[rev-vdW-DF2] trigonal Sn3SeS3Te2 in P3m1, No. 156: density of states within about 0.2 eV of the Fermi energy = 0.353 states/eV per atom